Computed values

Calculations on the Cl_O-Na_Zn complex in B4 zinc(II) oxide with PBE0 (remark: a level of Na_Zn may be missing) yield a complex binding energy (Cl_O^+ + Na_Zn^- -> (Cl_O-Na_Zn)^0, energy cost of separating the pair) of 0.68 eV. With r2SCAN with HSE06 band edges, we obtain for the Mg_Sc defect in monoclinic Sc2Se2S (No. 12) (2d site at (0, 0.5, 0.5), at the chemical potential limit giving the lowest defect formation energy) a formation energy E_f of the defect with charge +1 for a Fermi level at the top of the valence band of 1.82 eV, a formation energy E_f of the defect with charge 0 for a Fermi level at the top of the valence band of 1.06 eV and a formation energy E_f of the defect with charge -1 for a Fermi level at the top of the valence band of 1.07 eV.